{"formula": "CuI", "sg": "P-3m1", "experiment": "CuI (F-43m): cohesive energy 2.71 eV per atom (thermochemical cycle); CuI (marshite, F-43m): density 5.63 g/cm³", "xc": "r2SCAN meta-GGA", "ρ_calc [g/cm3]": 5.71, "cohesive energy of the solid [eV per atom]": 2.78}